Simulation summary

Within HSE, HfTi6Sn4(10-11) surface (R-3m) (4.8-Å-thick slab) is found to have an electronic density of states near the Fermi level (within about 0.2 eV) of 0.363 states/eV per atom.

Sc2FeSi2(010) surface (C2/m) (3.9-Å-thick slab) was studied in HISS, where its electronic density of states near the Fermi level (within about 0.2 eV) equals 0.515 states/eV per atom.

Within HSE, a film, in (110) orientation, of CaZnIn4 (thickness: approx. 13 Å, indexing: ordered cell, substitution: Mg for outermost Ca) is found to have an electronic density of states near the Fermi level (within about 0.2 eV) of 0.306 states/eV per atom.

A two-dimensional structure of TiMoSeTe3 (C2/m) (1L) was studied in HSE, where its electronic density of states near the Fermi level (within about 0.2 eV) equals 0.282 states/eV per atom.

Within N12, Nb3MoAl2C2(11-20) surface (P3m1) (7.7-Å-thick slab) is found to have an electronic density of states near the Fermi level (within about 0.2 eV) of 0.590 states/eV per atom.

Within GGA-PBEsol, Heusler ThAu2In(110) surface (7.5-Å-thick slab) (remark: doubtful) is found to have an electronic density of states near the Fermi level (within about 0.2 eV) of 0.698 states/eV per atom.

RuRhNi2 (I-4m2) was studied in mTASK, where its electronic density of states near the Fermi level (within about 0.2 eV) equals 0.951 states/eV per atom and its Fermi velocity averaged over the Fermi surface equals 3.770 10⁵ m/s.

Within PBEsol+SOC, B2 SmRh(110) surface (4.8-Å-thick slab) is found to have an electronic density of states near the Fermi level (within about 0.2 eV) of 5.069 states/eV per atom, a highest spin magnetic moment among all atomic sites of 5.364 Bohr magnetons and a maximum magnitude of the site-projected orbital moment of 1.978 Bohr magnetons.

Within HSE, ScNi2Al2(100) surface (P4/nmm) (3.8-Å-thick slab) is found to have an electronic density of states near the Fermi level (within about 0.2 eV) of 0.490 states/eV per atom.

Within TM, the (101) surface of BaScSi (P4/nmm) (8.0 Å film) is found to have an electronic density of states near the Fermi level (within about 0.2 eV) of 1.010 states/eV per atom.

The (110) surface of Nb5Ru3 (P4/mmm) (9.0 Å film) was studied in WC, where its electronic density of states near the Fermi level (within about 0.2 eV) equals 0.963 states/eV per atom.

Within vdW-DF-cx, CaLaNiCu(010) surface (Amm2) (7.9-Å-thick slab) is found to have an electronic density of states near the Fermi level (within about 0.2 eV) of 0.903 states/eV per atom.

A (101) film of Fe4CoSi (about 11 Å thick (on the ordered crystal's own axes), with Os for the outermost Fe) was studied in GGA-PBEsol, where its electronic density of states near the Fermi level (within about 0.2 eV) equals 1.034 states/eV per atom, its near-EF spin polarization equals 6.96 % and its highest spin magnetic moment among all atomic sites equals 2.666 Bohr magnetons.

Within r²SCAN-L, Ag2Cu7 (R-3) is found to have an electronic density of states near the Fermi level (within about 0.2 eV) of 0.294 states/eV per atom.

Within r²SCAN, Y3BiTe2 (C2/m) is found to have an electronic density of states near the Fermi level (within about 0.2 eV) of 0.482 states/eV per atom.

Hf8Si(100) surface (I4/mmm) (18.6-Å-thick slab) was studied in r²SCAN, where its electronic density of states near the Fermi level (within about 0.2 eV) equals 0.895 states/eV per atom.

Sr2PtI(001) surface (P2_1/m) (9.0-Å-thick slab) was studied in HSE, where its electronic density of states near the Fermi level (within about 0.2 eV) equals 0.277 states/eV per atom.

Within r²SCAN+SOC, Ag2Zn3Ga2(100) surface (C2/m) (13.0-Å-thick slab) (remark: doubtful) is found to have an electronic density of states near the Fermi level (within about 0.2 eV) of 0.327 states/eV per atom.

The (11-20) surface of BaAu3Si (R3m) (13.5 Å film) was studied in r²SCAN (remark: doubtful: the cells may differ in a second way, such as a distortion that only some of them made, so their differences needn't come from the stated change), where its electronic density of states near the Fermi level (within about 0.2 eV) equals 0.387 states/eV per atom.

SrCa5Zn6(010) surface (Cmmm) (7.8-Å-thick slab) was studied in GGA-PBEsol, where its electronic density of states near the Fermi level (within about 0.2 eV) equals 0.894 states/eV per atom.

The (110) surface of La2NiSn4 (Amm2) (4.8 Å film) was studied in r²SCAN+rVV10, where its electronic density of states near the Fermi level (within about 0.2 eV) equals 0.590 states/eV per atom.

The (11-20) surface of FePt2 (P63/mmc) (8.6 Å film) was studied in HSEsol, where its electronic density of states near the Fermi level (within about 0.2 eV) equals 0.428 states/eV per atom and its highest spin magnetic moment among all atomic sites equals 3.687 Bohr magnetons.

Within r²SCAN, Zr2ZnN(001) surface (Cmcm) (8.8-Å-thick slab) is found to have an electronic density of states near the Fermi level (within about 0.2 eV) of 0.587 states/eV per atom.

Zr3PtPd2Zn3(10-10) surface (P-62m) (12.3-Å-thick slab) was studied in r²SCAN, where its electronic density of states near the Fermi level (within about 0.2 eV) equals 0.707 states/eV per atom.